First-principles data

r2SCAN on HSE06 geometries gives Li at an interstitial site in α-quartz silicon(IV) oxide in P3_221, No. 154 (charge 0, spin 1/2, about C1 symmetry, nucleus: O with 2 Si at 1.60 to 1.76 Å and 1 Li at 1.82 Å, 1.76 Å from the atom with the most spin) (remark: this charge is never the stable one; its structure isn't quite that of the measured centre) a quadrupole coupling eQVzz/h of ¹⁷O of -4.28 MHz and a net spin on the atom (in its Voronoi cell) of 0.121 electrons.